formula	symmetry	case	theory	result
SnPtS₂	Pc, no. 7	-	r²SCAN+rVV10	theoretical density 7.35 g/cm³; ΔE vs. competing phases 124 meV/atom; atomisation energy per atom 4.41 eV per atom
Ni₃GeS₅	P2₁/m, no. 11	-	r²SCAN+rVV10	maximum atomic magnetic moment μ_max 1.39 μ_B; μ_0M_s 0.04 T
Y₄SbO₄I	C2/m, no. 12	-	r²SCAN	heat of formation -3.08 eV per atom
CdSrFr₂At₆	I4/m, no. 87	(1 0 3)-oriented surface	r²SCAN+rVV10	surface energy per unit area 0.27 J/m²
Mn₂NaGe₂	I4/mmm, no. 139	-	r²SCAN	volume 18.8 Å^3/atom
Cr₂Ni₂Se₅	C2/m, no. 12	-	r²SCAN+rVV10	heat of formation -0.62 eV per atom
LuFe3	R-3m	-	r²SCAN with spin-orbit coupling, self-consistent	MAE per unit volume K in r2SCAN with self-consistent spin-orbit coupling -1.61 MJ/m³; magnetocrystalline anisotropy energy per magnetic site in r2SCAN with self-consistent spin-orbit coupling -0.202 meV
MgBa₂Te₃	Pnma, no. 62	-	r²SCAN	net magnetic moment μ 0.00 μB/atom
Ru₄Ac₈O₁₉	P4̄, no. 81	-	GGA-PBEsol	net magnetic moment μ 0.00 μB/atom
MnN	P6₃/mmc, no. 194	-	r²SCAN linear response	magnon bandwidth from linear-response theory 504 meV; Weiss temperature from linear-response exchange parameters -66 K; magnon velocity vm calculated by the linear-response method 71.5 km s⁻¹; mean-field T_N from linear-response exchange constants 1603 K
Mg4VO5	C2/m	-	r²SCAN+U	bulk modulus 170 GPa
Ag2Fe4S7	P21	-	r²SCAN	maximum atomic magnetic moment μ_max 3.40 μ_B; μ_0M_s 0.00 T
V₂Mg₃O₅	Immm, no. 71	-	r²SCAN+U	energy gain ΔE of the spin-spiral (SS) state vs. the lowest collinear state 6.5 meV per magnetic atom; modulation period of the spiral spin structure 8 angstrom; angle away from parallel or antiparallel alignment for the spiral's nearest rotating spins 71 °; spin-spiral rotation angle per unit length 479 ° per nm
GaCoBaN₂	P2₁, no. 4	-	r²SCAN	maximum atomic magnetic moment μ_max 1.57 μ_B; μ_0M_s 0.00 T; magnetic energy difference ΔE = E_other − EFM (lowest-energy other order) -29 meV per magnetic atom
GaFe₃	Pm3̄n, no. 223	-	r²SCAN	theoretical density 7.99 g/cm³; atomisation energy per atom 4.26 eV per atom; N(EF) 0.542 per eV per atom
FeMn₉	P4/mmm, no. 123	-	r²SCAN	heat of formation 0.02 eV per atom